DFT results

PBEsol run on Fe2PdPtNi4 [Pm], 2 + 2 superlattice finished: average distance d_avg from Pd to the 12 nearest atoms = 2.596 Å, average distance d_avg from Pt to the 12 nearest atoms = 2.595 Å